Computed values

Q: What does r2SCAN+rVV10 give for the (001) face of Cu₃FeIn₂Te₆ (copper iron indium telluride) (#115) (remark: may be polar)?
A: The surface energy per unit area is 0.8 J/m².

Task: estimate the PBEsol+DMFT at 600 K, paramagnetic result for copper(II) metasilicate (#57) (double counting: following, bands: pbesol, kelvin: 600).
Answer: maximum persistent local magnetic moment along one axis in the paramagnetic state (DMFT) 0.90 μ_B and highest DMFT-calculated instantaneous local moment along the quantization axis 0.94 μ_B

Q: What does r2SCAN+rVV10 give for Ni₂Au₂Se₅ (nickel gold selenide) (#10)?
A: The formation energy from the elements is -0.2 eV/atom.

Task: estimate the DFT (r2SCAN) result for the (102) face of triniobium aluminide (#123).
Answer: surface energy per unit area 2.2 J/m²

Q: What does DFT (r2SCAN) give for ZrTi2N4 (Fd-3m)?
A: The computed minimum vertical gap between the valence and conduction bands is 0.85 eV.

Task: estimate the DFT (r2SCAN) result for LiWSbO₆ (#149).
Answer: volume 12 Å3/atom

Q: What does r2SCAN+U give for Ni₂CoO₃ (nickel cobalt oxide) (#194)?
A: The mass per unit volume is 6.64 g/cc and the energy above the lowest-energy combination of other phases is 31 meV/atom.

Q: What does DFT (r2SCAN) give for Ba₂₁Bi₈Br₁₈ (barium bismuth bromide) (#225)?
A: The formation energy from the elements is -2.0 eV/atom.

Q: What does DFT (r2SCAN) give for Cu₅GaO₄ (copper gallium oxide) (#11)?
A: The mass per unit volume is 6.71 g/cc, the energy above the lowest-energy combination of other phases is 67 meV/atom, the cohesive energy E_c is 4.21 eV/atom and the D(E_F) is 0.05 per eV per atom.

Q: What does DFT (r2SCAN) give for the (010) face of HgCd₂Te₃ (mercury cadmium telluride) (#44)?
A: The surface energy per unit area is 0.2 J/m².

Task: estimate the r2SCAN+U result for YCoMnF₇ (yttrium cobalt manganese fluoride) (#62).
Answer: volume 13 Å3/atom

Q: What does r2SCAN+rVV10 give for PtAlCrSe₄ (platinum aluminum chromium selenide) (#156) (remark: the magnetic order is undecided)?
A: The maximum local magnetic moment is 2.98 μ_B, the saturation magnetization is 0.23 T, the magnitude of the spin polarization at the Fermi level is 49 % and the ferromagnetic stabilization energy relative to the lowest competing magnetic order is 0.0 meV per magnetic atom.